Computed values

Crystal; Space group; System; Method; Room-temperature resistivity [uOhm cm]; experiment
AlB2-type VB2; No. 191; +0.75% uniaxial strain along [11-20]; DFT (PBEsol); 8; unstrained VB2 (AlB2 type, P6/mmm): resistivity 23 μΩ cm
B19 WIr; Pmma; +1.5% biaxial strain in the (001) plane; DFT (PBEsol); 12; -